cation-codoped polar orthorhombic Hf0.5Zr0.5O2 containing Mg (3.12% of cation sites) and Ta (6.25% of cation sites), 0 GPa, Zr15Hf14Ta2MgO64 quasirandom supercell, single configuration; GGA-PBEsol; mean static permittivity (at fixed strain): 24.7; static permittivity along the long axis a (at fixed strain): 21.6; static permittivity along b (at fixed strain): 27.3; static permittivity along the polar axis c (at fixed strain): 25.1
monoclinic (P21/c) Hf0.5Zr0.5O2 with Tm on 6.25% of the cation sites and compensating vacancies on 1.56% of the O sites, stress-free, one quasi-random Hf15Zr15Tm2O63 cell; GGA-PBEsol; mean static permittivity (at fixed strain): 18.9; lowest principal static permittivity (at fixed strain): 16.0; middle principal static permittivity (at fixed strain): 19.5; highest principal static permittivity (at fixed strain): 21.2
cation-codoped polar orthorhombic Hf0.5Zr0.5O2 containing Al (6.25% of cation sites) and P (6.25% of cation sites), 0 GPa, Hf14Zr14Al2P2O64 quasirandom supercell, single configuration; HSE06 hybrid DFT; mean static permittivity (at fixed strain): 24.1; static permittivity along the long axis a (at fixed strain): 19.7; static permittivity along b (at fixed strain): 24.0; static permittivity along the polar axis c (at fixed strain): 28.5
HfO2 in the tetragonal P42/nmc structure with La replacing 3.12% of the cations and H replacing 1.56% of the anions, 0 GPa, Hf31LaO63H quasirandom supercell, single configuration; r²SCAN+rVV10 (remark: this method missed its lab check; the tetragonal cell is distorted, and is tetragonal only on average; the cell is held, and may deform if free; linear only in small fields; functionals disagree widely); mean static permittivity (at fixed strain): 76.1; lowest principal static permittivity (at fixed strain): 18.5; middle principal static permittivity (at fixed strain): 84.4; highest principal static permittivity (at fixed strain): 125.5
Ga-doped m-Hf0.75Zr0.25O2 (P21/c), 12.5 cat% Ga, with 3.12% compensating O vacancies, 0 GPa, Hf21Zr7Ga4O62 quasirandom supercell, single configuration; r²SCAN+rVV10; mean static permittivity (at fixed strain): 17.8; lowest principal static permittivity (at fixed strain): 14.9; middle principal static permittivity (at fixed strain): 18.3; highest principal static permittivity (at fixed strain): 20.2
tetragonal (P42/nmc) Hf0.5Zr0.5O2 with Ba on 6.25% of the cation sites and W on 6.25% of the cation sites, stress-free, one quasi-random Hf14Zr14Ba2W2O64 cell; HSE06 hybrid DFT (remark: the same calculation in r2SCAN+rVV10 missed its lab check; the tetragonal cell is distorted, and is tetragonal only on average); mean static permittivity (at fixed strain): 33.7; lowest principal static permittivity (at fixed strain): 23.4; middle principal static permittivity (at fixed strain): 37.5; highest principal static permittivity (at fixed strain): 40.1
rutile cell of 16 TiO2 formula units in which 1 Zn and 2 Sb occupy Ti sites, lowest-energy ordering among those sampled, stress-free, SG Fmm2, parent rutile axes with a ≤ b, single domain at 0 K under clamped (fixed-strain) conditions; DFT-LDA (remark: the same calculation in r2SCAN+rVV10 missed its lab check; the rutile cell can't hold a distortion that may lower it; a very soft mode makes the permittivity uncertain along one axis; functionals disagree on whether it's polar; undoped rutile TiO2 comes out much too soft); mean static permittivity: 640; static permittivity along a: 730; static permittivity along b: 730; static permittivity along c: 463